{"compound": "Ag6ZrF12", "space_group": "R-3", "method": "r2SCAN", "remark": "without LO-TO splitting", "maximum zone-center phonon frequency (no LO-TO splitting) [cm^-1]": 579}
{"compound": "InO6RuSr2", "space_group": "P21/c", "method": "r2SCAN and HSE06", "high-frequency dielectric constant ε∞": 5.04, "ionic permittivity": 14.9, "refr. index": 2.25, "n_max − n_min": 0.010, "reflectivity below the band gap": 0.147, "electronic part of the polarisability (αel) [Å³ per formula unit]": 17.9}